Simulation summary

AgCu2Ga in P-6m2, on the lattice of AgCu2Al | DFT (PBEsol) | density of states within about 0.2 eV of the Fermi energy: 0.222 states/eV per atom | Fermi velocity averaged over the Fermi surface: 9.863 10⁵ m/s
HfRhAu2 in P4/mmm | SCAN | density of states within about 0.2 eV of the Fermi energy: 0.703 states/eV per atom | Fermi velocity averaged over the Fermi surface: 3.288 10⁵ m/s
MoRh2 in Cmcm | WC | density of states within about 0.2 eV of the Fermi energy: 0.884 states/eV per atom
MgAu2Al in P4/mmm | LAK | density of states within about 0.2 eV of the Fermi energy: 0.241 states/eV per atom | Fermi velocity averaged over the Fermi surface: 13.11 10⁵ m/s
NbMoS3Se in P3m1, +0.75% uniaxial strain along [11-20] | rVV10 | density of states within about 0.2 eV of the Fermi energy: 0.528 states/eV per atom | energy relative to the unstrained structure: 0.532 meV/atom | σ (uniaxial, tension positive): 1.102 GPa
Ga2Al2N3Sb in Cm | rSCAN | density of states within about 0.2 eV of the Fermi energy: 0.182 states/eV per atom
BaLaAu2As2 in P-3m1, on the lattice of BaLaNi2As2 | DFT (r2SCAN) | density of states within about 0.2 eV of the Fermi energy: 0.317 states/eV per atom | direction-averaged ωp: 2.700 eV | Drude plasma frequency for light polarized in the basal plane: 3.227 eV | (ρλ)_avg over directions: 32.51 10⁻¹⁶ Ω m² | bulk resistivity × MFP, basal plane: 22.95 10⁻¹⁶ Ω m²
PdNi3Si4 in Amm2, +2% biaxial strain in the (100) plane, other dimensions held | r²SCAN+rVV10 | density of states within about 0.2 eV of the Fermi energy: 0.271 states/eV per atom | energy relative to the unstrained structure: 12.02 meV/atom | mean in-plane normal stress in the tension-positive convention: 7.548 GPa